Computed values

1. KErS2(10-14)/Ge(110) heterostructure: r2SCAN+rVV10 with HSE06 band edges (remark: 4f levels left out) valence band offset (KErS2 relative to Ge) -2.16 eV, conduction band offset (KErS2 relative to Ge) 0.367 eV